Calculated properties

The reaction O-H* + Ti(NMe2)4 → O-Ti(NMe2)3* + HNMe2 (first ligand exchange) on hydroxylated (010) surface of β-Ga2O3 with terminal and bridging OH densities of 5.8 and 5.8 nm⁻², respectively (1.37 nm² cell) was studied in transition-state theory on ωB97M-V//r2SCAN+rVV10 (remark: r2SCAN+rVV10 missed its lab check on barriers; a lower path may exist), where its lg(k/s⁻¹), adsorbed state → TS, at 100 °C equals 11.2, its lg(k/s⁻¹), adsorbed state → TS, at 200 °C equals 11.4, its lg(k/s⁻¹), adsorbed state → TS, at 300 °C equals 11.6 and its lg(k/s⁻¹), adsorbed state → TS, at 400 °C equals 11.7. The etch step (*Si)3Si(CH3) + HF(g) + HF(g) → (*Si)3SiF + CH4(g) + HF(g) (HF replacing CH3, with a second HF as the proton's relay) on Si(111), with one CH3 on each top Si atom (1.15 nm² cell) was studied in transition-state theory on HSE06-D3(BJ)//r2SCAN+rVV10 with a CCSD(T) cluster correction (remark: r2SCAN+rVV10 missed its lab check on barriers; a lower path may exist), where its log₁₀[k(25 °C)/s⁻¹] for reaction from the adsorbed complex equals -29.6, its log₁₀[k(250 °C)/s⁻¹] for reaction from the adsorbed complex equals -12.1 and its log₁₀[k(600 °C)/s⁻¹] for reaction from the adsorbed complex equals -2.9. The etch step (*Ge)(*GeH)2GeF + HF(g) + HF(g) → (*GeH)2GeF2 + *GeH + HF(g) (HF breaking the Ge-Ge back bond, with a second HF as the proton's relay) on Ge(110) surface with each topmost Ge atom bonded to one H atom (1.36 nm² cell) was studied in transition-state theory on r2SCAN+rVV10 (remark: this method missed its lab check on barriers; the relay never takes the proton), where its log₁₀[k(25 °C)/s⁻¹] for reaction from the adsorbed complex equals -17.1, its log₁₀[k(250 °C)/s⁻¹] for reaction from the adsorbed complex equals -4.5 and its log₁₀[k(600 °C)/s⁻¹] for reaction from the adsorbed complex equals 2.2. The reaction O-H* + AlMe2(OiPr) → O-AlMe(OiPr)* + CH4 (first ligand exchange) on hydroxylated monoclinic ZrO2(-111) with 2.3 terminal OH, 2.3 bridging OH and 2.3 H2O per nm² (1.33 nm² cell) was studied in transition-state theory on rev-vdW-DF2//r2SCAN+rVV10 (remark: r2SCAN+rVV10 missed its lab check on barriers; other bonds change too), where its lg(k/s⁻¹), adsorbed state → TS, at 100 °C equals 6.2, its lg(k/s⁻¹), adsorbed state → TS, at 200 °C equals 7.6, its lg(k/s⁻¹), adsorbed state → TS, at 300 °C equals 8.6 and its lg(k/s⁻¹), adsorbed state → TS, at 400 °C equals 9.2. Within transition-state theory on r2SCAN+rVV10, the reaction GeH3SiH3(g) + H* → SiH3* + GeH4(g) (exchange with a surface group; the molecule's Si atom gives one of its own H atoms to the leaving group, and takes the surface's) at a surface Ge atom next to Si on H-covered Si(001)-2×1 (2.36 nm² cell) (remark: not checked against measurements) is found to have a log10(kf/s⁻¹) at 800 °C starting from the adsorbed pre-reaction complex of 4.1 and a log10(kf/s⁻¹) at 1000 °C starting from the adsorbed pre-reaction complex of 5.6. The etch step (*N)2SiF2 + HF(g) + HF(g) → (*N)SiF3 + *NH + HF(g) (HF breaking the Si-N back bond, with a second HF as the proton's relay; once the site has reacted with 1 HF; the site also has a dative bond to *NH2) on β-Si3N4(0001) with 6.0 × 10¹⁴ F/cm² and 6.0 × 10¹⁴ NH/cm² (1.50 nm² cell) was studied in transition-state theory on HSE06-D3(BJ)//r2SCAN+rVV10 with a ωB97M-V cluster correction (remark: r2SCAN+rVV10 missed its lab check on barriers; a higher saddle may lie on the way; a lower path may exist), where its log₁₀[k(25 °C)/s⁻¹] for reaction from the adsorbed complex equals -14.6, its log₁₀[k(250 °C)/s⁻¹] for reaction from the adsorbed complex equals -3.3 and its log₁₀[k(600 °C)/s⁻¹] for reaction from the adsorbed complex equals 2.7. Within transition-state theory on r2SCAN+rVV10, the etch step *WOF2 + *F → WOF3(g) (the W is an adatom, and takes F from the terrace) on W(110) with a terrace F coverage of 0.9 nm⁻² (1.13 nm² cell) (remark: not checked against measurements; the products lie above the transition state; the saddle may be that of another motion) is found to have a log10 of the barrier-crossing rate constant in s⁻¹ at 25 °C of 0.3, a log10 of the barrier-crossing rate constant in s⁻¹ at 250 °C of 6.0 and a log10 of the barrier-crossing rate constant in s⁻¹ at 600 °C of 9.1. Within transition-state theory on rev-vdW-DF2//r2SCAN+rVV10, the reaction O-Ta(NtBu)(NEt2)2* + H2O → O-Ta(NtBu)(NEt2)(OH)* + HNEt2 (co-reactant's ligand exchange; following O-H* + Ta(NtBu)(NEt2)3 → O-Ta(NtBu)(NEt2)2* + HNEt2; the grafted Ta is bonded to two O of the surface) on m-HfO2(-111) surface with mixed hydroxylation, 2.3 bridging and 2.3 terminal OH per nm² (1.31 nm² cell) (remark: r2SCAN+rVV10 missed its lab check on barriers; a higher saddle may lie on the way; the barrier may be largely the molecule's release from another site) is found to have a lg(k/s⁻¹), adsorbed state → TS, at 400 °C of 6.3. Within transition-state theory on ωB97M-V//r2SCAN+rVV10, the reaction NH3(g) → NH2* + H* (dissociative adsorption; NH2 goes to the Al atom and H to the N atom) at two top atoms that face each other across a trough (bare Al and bare N) on clean AlN(10-10) surface (1.23 nm² cell) (remark: r2SCAN+rVV10 missed its lab check on barriers) is found to have a lg(k/s⁻¹), adsorbed state → TS, at 1100 °C of 12.5 and a lg(k/s⁻¹), adsorbed state → TS, at 1350 °C of 12.6. The reaction O-H* + InCp → O-In* + CpH (first ligand exchange) on hydroxylated rutile SnO2(110) with terminal OH at 4.7 nm⁻² and bridging OH at 4.7 nm⁻² (1.29 nm² cell) was studied in transition-state theory on RPBE//r2SCAN+rVV10 (remark: r2SCAN+rVV10 missed its lab check on barriers; a higher saddle may lie on the way; sensitive to the slab's thickness; the path was followed in a higher electronic state), where its lg(k/s⁻¹), adsorbed state → TS, at 100 °C equals 1.6, its lg(k/s⁻¹), adsorbed state → TS, at 200 °C equals 4.2, its lg(k/s⁻¹), adsorbed state → TS, at 300 °C equals 6.0 and its lg(k/s⁻¹), adsorbed state → TS, at 400 °C equals 7.3. The reaction W(CO)5* → W(CO)4* + CO* (further dissociation; following W(CO)6 → W(CO)5* + CO*; the grafted W is bonded to four Pt of the surface) on bare Pt(111) (1.07 nm² cell) was studied in transition-state theory on RPBE//r2SCAN+rVV10 (remark: not checked against measurements; its electronic state is in doubt), where its log₁₀ of the first-order rate constant for barrier crossing at 100 °C, in s⁻¹ equals 11.2, its log₁₀ of the first-order rate constant for barrier crossing at 200 °C, in s⁻¹ equals 11.5, its log₁₀ of the first-order rate constant for barrier crossing at 300 °C, in s⁻¹ equals 11.7 and its log₁₀ of the first-order rate constant for barrier crossing at 400 °C, in s⁻¹ equals 11.9. Within transition-state theory on HSE06-D3(BJ)//r2SCAN+rVV10 with a CCSD(T) cluster correction, the reaction O-SiH2(NEt2)* + NH2 → O-SiH2(NEtCHMe)* + NH3 (hydrogen abstraction by a radical; following O-H* + SiH2(NEt2)2 → O-SiH2(NEt2)* + HNEt2; the grafted Si is bonded to one O of the surface) on (101) surface of α-cristobalite SiO2 with 4.9 Q³ silanols per nm² (1.63 nm² cell) (remark: not checked against measurements; depends by tenths of an eV on whether the radical is hydrogen-bonded; depends on whether the radical takes a hydrogen bond) is found to have a log10(kf/s⁻¹) at 300 °C starting from the adsorbed pre-reaction complex of 8.2 and a log10(kf/s⁻¹) at 400 °C starting from the adsorbed pre-reaction complex of 9.0. Within transition-state theory on RPBE//r2SCAN+rVV10, the etch step *GaCl2 + Cl2(g) → *GaCl2-Cl + Cl (on 1 As), where Cl is shared with Ga (Cl2 splitting its Cl-Cl bond; once the site has reacted with 2 Cl2) on bare GaAs(110) (1.35 nm² cell) (remark: not checked against measurements; a barrierless path may exist; a higher saddle may lie on the way; a lower path may exist; the molecule first splits at other atoms; the saddle covers only a later part of the step) is found to have a log₁₀ k at 25 °C (barrier crossing from the start of the path, k in s⁻¹) of 8.4, a log₁₀ k at 250 °C (barrier crossing from the start of the path, k in s⁻¹) of 10.2 and a log₁₀ k at 600 °C (barrier crossing from the start of the path, k in s⁻¹) of 11.2. Within transition-state theory on HSE06-D3(BJ)//r2SCAN+rVV10, the reaction Ga(C2H5)3(g) → Ga(C2H5)2* + C2H5* (dissociative adsorption; Ga(C2H5)2 goes to the P atom and C2H5 to the In atom) at two bonded surface atoms (bare In and bare P) on clean InP(110) surface (1.47 nm² cell) (remark: r2SCAN+rVV10 missed its lab check on barriers; a higher saddle may lie on the way) is found to have a log10(kf/s⁻¹) at 400 °C starting from the adsorbed pre-reaction complex of 8.9, a log10(kf/s⁻¹) at 550 °C starting from the adsorbed pre-reaction complex of 9.5 and a log10(kf/s⁻¹) at 700 °C starting from the adsorbed pre-reaction complex of 9.9. Within transition-state theory on r2SCAN+rVV10, the reaction Ga (adatom) + Si (top layer) → Ga (top layer) + Si (adatom) (an adatom's exchange into the top layer) on clean Si0.75Ge0.25(001)-2×1, strained to the lattice of Si (−1.0%) (2.36 nm² cell) (remark: not checked against measurements; a bare dimer is flat rather than buckled in some state; one random arrangement of the alloy) is found to have a log₁₀ of the first-order rate constant for barrier crossing at 400 °C, in s⁻¹ of 1.9, a log₁₀ of the first-order rate constant for barrier crossing at 600 °C, in s⁻¹ of 4.4, a log₁₀ of the first-order rate constant for barrier crossing at 800 °C, in s⁻¹ of 5.9 and a log₁₀ of the first-order rate constant for barrier crossing at 1000 °C, in s⁻¹ of 7.0. The ligand transfer F* + AlCl3 → Cl* + AlFCl2, which hands Cl to a top Hf atom (originally bonded to 6 F) on HfF4(100) (1.52 nm² cell) was studied in transition-state theory on HSE06-D3(BJ)//r2SCAN+rVV10 (remark: r2SCAN+rVV10 missed its lab check on barriers; the products lie above the transition state), where its log10 of the rate coefficient in s⁻¹ for crossing the activation barrier from the adsorbed state, 150 °C equals 8.0, its log10 of the rate coefficient in s⁻¹ for crossing the activation barrier from the adsorbed state, 250 °C equals 8.8 and its log10 of the rate coefficient in s⁻¹ for crossing the activation barrier from the adsorbed state, 350 °C equals 9.3. The reaction OH* + NH3 → NH2* + H2O (surface group's replacement) on anatase TiO2(001) ALD starting surface with 4.7 terminal hydroxyls (OH) per nm² (1.28 nm² cell) was studied in transition-state theory on rev-vdW-DF2//r2SCAN+rVV10 (remark: not checked against measurements; a barrierless path may exist; the barrier may be largely the molecule's release from another site; the products lie above the transition state), where its lg(k/s⁻¹), adsorbed state → TS, at 300 °C equals 2.8 and its lg(k/s⁻¹), adsorbed state → TS, at 400 °C equals 4.3. Within transition-state theory on r2SCAN+rVV10, the reaction MoCl5 → MoCl4* + Cl* (dissociative adsorption) on clean (100) surface of Cu (1.01 nm² cell) (remark: this method missed its lab check on barriers; the saddle may be that of another motion) is found to have a lg(k/s⁻¹), adsorbed state → TS, at 100 °C of 9.6, a lg(k/s⁻¹), adsorbed state → TS, at 200 °C of 10.3, a lg(k/s⁻¹), adsorbed state → TS, at 300 °C of 10.8 and a lg(k/s⁻¹), adsorbed state → TS, at 400 °C of 11.1. The reaction AlCH3(g) + NH2* → NH(AlH(CH3))* (insertion in a surface bond) at a surface In atom on (0001) surface of InN, hydrogen-terminated away from the reaction site (H on three top atoms in four, a neighbouring In bears H, 1.30 nm² cell) was studied in transition-state theory on rev-vdW-DF2//r2SCAN+rVV10 (remark: not checked against measurements; its electronic state is in doubt; the path was followed in a higher electronic state; the surface has already gained unpaired spins; the surface rearranged as it relaxed), where its lg(k/s⁻¹), adsorbed state → TS, at 400 °C equals 4.1, its lg(k/s⁻¹), adsorbed state → TS, at 550 °C equals 5.8 and its lg(k/s⁻¹), adsorbed state → TS, at 700 °C equals 7.0. Within transition-state theory on HSE06-D3(BJ)//r2SCAN+rVV10 with a ωB97M-V cluster correction, the reaction H* + H* → H2(g) (recombinative desorption) at two top atoms that face each other across a trough (Ge-H and Sn-H) on H/Ge(110) (1.36 nm² cell) (remark: r2SCAN+rVV10 missed its lab check on barriers) is found to have a log₁₀ of the first-order rate constant for barrier crossing at 300 °C, in s⁻¹ of -0.9, a log₁₀ of the first-order rate constant for barrier crossing at 400 °C, in s⁻¹ of 1.4 and a log₁₀ of the first-order rate constant for barrier crossing at 500 °C, in s⁻¹ of 3.1. The etch step *MoF5 + *F → MoF6(g) (the Mo is an adatom, and takes F from the terrace) on Mo(110) with a terrace F coverage of 8.0 nm⁻² (1.12 nm² cell) was studied in transition-state theory on RPBE//r2SCAN+rVV10 (remark: not checked against measurements; a higher saddle may lie on the way; a lower path may exist; the products lie above the transition state; the saddle may be that of another motion), where its log10 of the barrier-crossing rate constant in s⁻¹ at 25 °C equals -12.0, its log10 of the barrier-crossing rate constant in s⁻¹ at 250 °C equals -1.7 and its log10 of the barrier-crossing rate constant in s⁻¹ at 600 °C equals 3.8. The etch step *OH + *OH → *O + H2O(g) (H2O forming from OH and a neighbouring OH; once the site has reacted with 2 HF) on adsorbate-free IrO2(110) (1.20 nm² cell) was studied in transition-state theory on RPBE//r2SCAN+rVV10 (remark: not checked against measurements; its electronic state is in doubt; the initial surface may have a lower form; the products lie above the transition state), where its log10 of the barrier-crossing rate constant in s⁻¹ at 25 °C equals -22.1, its log10 of the barrier-crossing rate constant in s⁻¹ at 250 °C equals -6.6 and its log10 of the barrier-crossing rate constant in s⁻¹ at 600 °C equals 1.7. Within transition-state theory on HSE06-D3(BJ)//r2SCAN+rVV10, the reaction CH3* + H* → CH4(g) (recombinative desorption) at two bonded surface atoms (Ga-CH3 and P-H) on GaP(110), otherwise clean (1.25 nm² cell) (remark: r2SCAN+rVV10 missed its lab check on barriers; a higher saddle may lie on the way) is found to have a base-10 logarithm of the rate constant in s⁻¹ for crossing the activation barrier at 400 °C of -1.0, a base-10 logarithm of the rate constant in s⁻¹ for crossing the activation barrier at 550 °C of 1.5 and a base-10 logarithm of the rate constant in s⁻¹ for crossing the activation barrier at 700 °C of 3.2. Within transition-state theory on rev-vdW-DF2//r2SCAN+rVV10, the reaction O-AlMe2* + N2O → O-AlMe(OMe)* + N2 (oxidant's insertion; following O-H* + AlMe3 → O-AlMe2* + CH4; the grafted Al is bonded to one O and one OH of the surface) on hydroxylated α-Al2O3(0001) surface (15.3 bridging OH nm⁻²) (1.37 nm² cell) (remark: not checked against measurements) is found to have a lg(k/s⁻¹), adsorbed state → TS, at 300 °C of 0.2 and a lg(k/s⁻¹), adsorbed state → TS, at 400 °C of 2.0.